First-principles data

We ran DFT-PBEsol on randomly located oxygen interstitial defects (O_i) in Co2Si (Pnma) (concentration of 3.1 per 100 lattice sites, magnetic moments initialized parallel) and found that its typical nearest-neighbor distance d(O–O) is 4.41 Å, its typical d_NN(O→Si) is 1.79 Å, its typical d_NN(O→Co) is 1.99 Å, its typical nearest-neighbor distance d(Si–Si) is 3.02 Å, its typical d_NN(Si→Co) is 2.26 Å and its typical nearest-neighbor distance d(Co–Co) is 2.47 Å.